{"formula": "HgZnSTe", "sg": "R3m", "case": "at 8 GPa", "xc": "DFT-PBE", "remark": "without LO-TO splitting", "top zone-centre optical mode [cm^-1]": 330}
{"formula": "CuRu₂P₂I₂", "sg": "F4̄3m", "case": "uniaxial [111] strain of -0.5%", "xc": "DFT-PBE", "density of electronic states g(E) within roughly 0.4 eV on either side of the Fermi level [states/eV per atom]": 0.437, "energy relative to the unstrained structure [meV per atom]": 0.218}
{"formula": "WTa₃Se₆Te₂", "sg": "P3m1", "xc": "DFT-PBE", "remark": "doubtful", "density of electronic states g(E) within roughly 0.4 eV on either side of the Fermi level [states/eV per atom]": 0.566}
{"formula": "HfNb₃N₄", "sg": "R3̄m", "case": "at 8 GPa", "xc": "DFT-PBEsol", "unit cell dimension a [angstrom]": 3.091, "cell parameter along the c axis [angstrom]": 30.32, "crystal density [g/cm³]": 10.19, "mean nearest-neighbour distance [angstrom]": 2.182, "distance from nitrogen to the closest atom in its first coordination shell [angstrom]": 2.167, "maximum first-shell N–neighbour separation r_max [angstrom]": 2.200}
{"formula": "ordered Zr₀.₅Ti₀.₅N", "sg": "R3̄m", "xc": "DFT-PBEsol", "density of electronic states g(E) within roughly 0.2 eV on either side of the Fermi level [states/eV per atom]": 0.394, "average Fermi velocity [10⁵ m/s]": 6.803}
{"formula": "HfTi₂VSi₄", "sg": "Pmm2", "xc": "PET-OMAD-S (machine-learned potential)", "atomic volume [Å³ per atom]": 15}
{"formula": "KLiNb₂O₆", "sg": "R32", "xc": "DFT-PBEsol", "hole effective mass (harmonic mean over directions) [m0]": 2.009}
{"formula": "ordered W₀.₅Mo₀.₅O₃", "sg": "P4mm", "case": "biaxially strained by +2% in the (001) plane", "xc": "PET-OMAD-S (machine-learned potential)", "energy relative to the unstrained structure [meV per atom]": 14.00, "direction-averaged in-plane stress σip (positive for tension) [GPa]": 8.061}
{"formula": "PbReSe₄", "sg": "P3m1", "case": "at 0.5 GPa", "xc": "LDA (VWN)", "density of electronic states g(E) within roughly 0.2 eV on either side of the Fermi level [states/eV per atom]": 0.845, "spin polarisation near the Fermi level [%]": 8.62, "largest single-site spin moment (m_max) [Bohr magnetons]": 0.461}
{"formula": "CsKCdSe₂", "sg": "P4̄m2", "xc": "DFT (r2SCAN)", "atomic volume [Å³ per atom]": 36}
{"formula": "ordered Hf₀.₅Ti₀.₅C", "sg": "P4/mmm", "xc": "DFT-PBE", "density of electronic states g(E) within roughly 0.2 eV on either side of the Fermi level [states/eV per atom]": 0.148}
{"formula": "ordered Ta₀.₅Nb₀.₅C", "sg": "P6̄m2", "xc": "SevenNet-0 (machine-learned potential)", "arithmetic mean of the Voigt and Reuss shear moduli [GPa]": 50.39, "VRH Young's modulus [GPa]": 141.2, "ν_VRH": 0.401}
{"formula": "ordered Mg₀.₆₂₅Cd₀.₃₇₅S", "sg": "P4̄", "case": "+1% strain along the [100] axis, no transverse cell relaxation", "xc": "HSE06@PBE", "theoretical smallest valence-to-conduction band gap at the same k-point [eV]": 3.428}
{"formula": "MoS₂", "case": "sheet", "xc": "DFT (LDA)", "hole effective mass (harmonic mean over directions) [m0]": 0.570}
{"formula": "BaCaTi2O6", "sg": "P4/mmm", "xc": "rigid-ion Morse (force field)", "remark": "without LO-TO splitting", "top zone-centre optical mode [cm^-1]": 759}
{"formula": "Pt₆TiSi₂", "sg": "P6̄", "case": "biaxially strained by -1% in the (0001) plane", "xc": "DFT-PBE", "density of electronic states g(E) within roughly 0.2 eV on either side of the Fermi level [states/eV per atom]": 0.220, "energy relative to the unstrained structure [meV per atom]": 1.439, "direction-averaged in-plane stress σip (positive for tension) [GPa]": -1.683}